Task: estimate the PET-OMAD-S (machine-learned potential) result for RbKBrI in P4/mmm ((001) in-plane biaxial strain of +3.6%).
Answer: strain-induced change in total energy 9.446 meV per atom and ⟨σ∥⟩ (tension positive) 0.897 GPa

Q: What does PET-OMat-S (machine-learned potential) give for MgZnO₂ in P3m1 ((0001) in-plane biaxial strain of +3%)?
A: The strain-induced change in total energy is 11.95 meV per atom and the ⟨σ∥⟩ (tension positive) is 4.788 GPa.

Task: estimate the DFT-PBEsol result for Pt₃Cd₃Sn₂ in Pm (-3% equibiaxial strain in (001), other strain components zero) (remark: doubtful).
Answer: strain-induced change in total energy 33.91 meV per atom

Q: What does Stillinger-Weber (force field) give for Zn₂STe in P3m1 ([1-100] axis strained uniaxially by -0.75%)?
A: The strain-induced change in total energy is 0.525 meV per atom and the applied uniaxial stress (σ > 0 for tension) is -0.919 GPa.